{"compound": "CdV2S6", "space_group": "C2/m", "method": "optB88-vdW", "remark": "doubtful: it includes the strain energy of another functional's geometry", "formation energy [eV/atom]": -0.93}
{"compound": "C4 Nb2 Ti3", "space_group": "C2/m, #12", "method": "MS0", "remark": "doubtful: it includes the strain energy of another functional's geometry", "formation energy [eV/atom]": -0.77}
{"compound": "Al4 Co5 Ge1", "space_group": "P4/mmm, #123", "method": "HSE06", "remark": "doubtful", "formation energy [eV/atom]": -0.40}
{"compound": "Bi1 Na2 Rb1", "space_group": "Cmcm, #63", "method": "MACE-MPA-0 (machine-learned potential)", "formation energy [eV/atom]": -0.36}